ωB97X-D3(BJ) run on the transition state of the gas-phase protolysis Ti(OH)I3 + H2O → Ti(OH)2I2 + HI, singlet path finished: r_H–I (forming bond) = 1.80 Å, Mayer bond order between the bond-forming H and I atoms = 0.64